Within ωB97M-V//r2SCAN+rVV10, hexafluoroacetylacetone (enol) adsorbed on methyl-functionalized amorphous SiO$_{2}$ (model of SiOCH) with 2.8 Si-CH$_{3}$/nm² and 1.4 OH/nm² (simulation cell cross-section 1.45 nm²) (remark: not checked against measurements; one patch of a glass that a learned potential made; the slab may have a lower form) is found to have a molecular adsorption energy (negative if bound) of -0.88 eV. Within r2SCAN-D4//ωB97X-D3(BJ), the gas-phase dissociative electron attachment e⁻ + AlMe3(CO) → AlMe2(CO)⁻ + CH3 (remark: not checked against measurements) is found to have a thermochemical threshold energy at 0 K of 1.97 eV. Within ωB97M-V/SMD//B3LYP-D4, the aqueous cleavage of the Nb-O bond of NbO(OH)2-ONbO(OH)2 (a cluster model of Nb2O5) by acid hydrolysis with H3O⁺ (3 further explicit waters, etchant at 1 mol/L, hydrolysis) (remark: this method missed its lab check; rough, as its top isn't a saddle; the metal has fewer neighbors than in many solids, so may react far more easily than its film; the metal may hold too few waters; ωB97M-V's barriers on metals are below measured ones; forms with a further bridge, which can be much lower, were left out) is found to have a gas-phase electronic part of the Gibbs energy barrier at 25 °C of 73.6 kJ/mol, a continuum solvation part of the Gibbs energy barrier at 25 °C of -20.8 kJ/mol, a zero-point part of the Gibbs energy barrier at 25 °C of -2.5 kJ/mol, a thermal enthalpy part of the Gibbs energy barrier at 25 °C of -3.3 kJ/mol and an entropic (-TΔS) part of the Gibbs energy barrier at 25 °C of 6.4 kJ/mol. An O atom (bonded to 3 Ga; 3.26 Å from the defect) at interstitial H (charge -1; as H on metal; nearest metals Ga at 1.5 Å, Ga at 3.0 Å, Ga at 3.1 Å, Ga at 3.1 Å and Ga at 3.2 Å) in amorphous form of Ga$_{2}$O$_{3}$ was studied in r2SCAN meta-GGA (remark: not checked against measurements; a learned potential made the glass; usually not the lowest form at this charge; without the cell's charged background, about 0.2 eV higher per unit of positive charge; with the core hole its sign may differ), where its initial-state O 1s binding-energy shift (relative to its element's mean in the defect-free film) equals 0.14 eV and its initial-state O 1s binding-energy shift (relative to the same atom without the defect) equals -0.09 eV. A surface Ir atom (bonded to H and 9 Ir; 1.2 Å below the adsorbate-free surface's top heavy atom; one of 2 alike) beside reacted GeH4 (split into GeH2 (on Ir) and 2 × H (on Ir)) on 0.25 ML O(fcc)/Ir(111)-(2×2) (adsorbed at an areal density of 0.98/nm²) was studied in PBEsol ΔSCF on r2SCAN+rVV10 geometries (remark: its lab check passed, but had no case like this; other products may be lower), where its core-level Ir 4f7/2 binding energy (from the Fermi level, calibrated to one measured line) equals 60.40 eV and its core-level Ir 4f7/2 binding-energy shift (relative to the substrate's own line) equals -0.41 eV. Within r2SCAN on HSE06 geometries, the nitrogen self-interstitial (N$_\text{i}$) in BN (boron nitride) in F$\bar{4}$3m (charge 0, spin 1/2, about D2 symmetry, nucleus: B with 4 N at 1.44 to 1.60 Å, 1.44 Å from the atom with the most spin, mean of 4 alike) (remark: in a test radical the isotropic part was over 25% off the all-electron value) is found to have an isotropic ¹¹B hyperfine coupling a of 12.1 MHz and an axial ¹¹B hyperfine coupling b (A∥ = a + 2b) of 4.90 MHz. The reaction OH(surface) + HF(g) → F(surface) + H2O(g) on rearranged form of amorphous InGaZnO4 with OH, after replacing 5.2 OH per nm² by F (1.16 nm² cell) was studied in r2SCAN+rVV10 (remark: not checked against measurements; one patch of a glass that a learned potential made), where its mean reaction energy (from zero up to this coverage) equals -0.19 eV and its mean reaction energy (from 3.4 per nm² up to this coverage) equals -0.10 eV. gaseous BMe2(NMe3) (name: dimethyl(trimethylamine)boron) was studied in CCSD(T)//ωB97X-D3(BJ) (remark: not checked against measurements), where its vertical ionization energy equals 5.10 eV and its adiabatic ionization energy equals 4.23 eV. the (10-15) twin boundary in WC-type MoP was studied in r2SCAN meta-GGA (remark: not checked against measurements; a lower structure may exist), where its grain boundary energy equals 1.748 J/m² and its excess volume per area equals 0.30 Å. the gas-phase reaction SbEt3 + H2O → SbEt2(OH) + C2H6 was studied in r2SCAN-D4//PBE0-D3(BJ) (remark: not checked against measurements), where its reaction enthalpy at 298 K equals -50.0 kJ/mol. Within a collision-limit estimate on ωB97M-V//PBE0-D3(BJ) with Lindemann falloff, the gas-phase reaction Ti(CH3CH(CH3)O)4 → Ti(CH3CH(CH3)O)3(CH3CHO) + CH3 (remark: not checked against measurements) is found to have a log10 of an upper bound on the rate constant in s⁻¹ (300 °C, in 100 Pa of N2) of -11.8. Within r2SCAN+rVV10, anatase TiO2 with 2 B for Ti and 1 O vacancy in 8 formula units (lowest arrangement found, stress-free, space group P1, the ideal anatase cell's axes a ≤ b) (remark: not checked against measurements; the anatase cell is probably only metastable) is found to have a lattice constant a of 3.710 Å, a lattice constant b of 3.823 Å, a lattice constant c of 9.439 Å, a volume per formula unit of 33.43 Å³ and a largest deviation of a cell angle from 90° of 2.7 degrees.